Hg3S2Se (Cm, #8) by r2SCAN meta-GGA -> mean bond length between the Hg site and its 4 nearest neighbours 2.610 Å
CoHg2MgO4 (Cm, #8) by DFT (PBEsol) -> mean bond length between the Hg site and its 4 nearest neighbours 2.252 Å
GeHg2Li4O8Si (Pm, #6) by DFT (PBEsol) -> mean bond length between the Hg site and its 4 nearest neighbours 2.256 Å
Y2HgZrO6 (P21/c) by DFT (PBE) -> mean bond length between the Hg site and its 4 nearest neighbours 2.389 Å
Hg2Se3TeZn2 (Pm, #6) by DFT (PBEsol) -> mean bond length between the Hg site and its 4 nearest neighbours 2.663 Å